We ran PBEsol+SOC on rhombohedral Al₃PdZr₂ (R3̄m) and found that its near-Fermi-level density of states (DOS, window half-width ≈ 0.2 eV) is 0.991 states/eV per atom.
We ran RPA@r2SCAN on rhombohedral InCsO₂ (R3̄m) and found that its formation energy per atom is -1.69 eV/atom.
When orthorhombic AlInPAs (Pmm2) (+1.5% uniaxial strain parallel to [001]) is calculated with PET-MAD-S 1.6 (machine-learned potential) (remark: without LO-TO splitting), the ω_max(Γ) is 417 cm⁻¹.
We ran PET-OMAD-S (machine-learned potential) on trigonal AuSbAs (P3m1) and found that its Hill-averaged shear modulus GH is 36.16 GPa, its E_VRH is 95.55 GPa, its C11 is 130.3 GPa, its C12 is 56.10 GPa, its C13 is 77.21 GPa and its C33 is 121.3 GPa.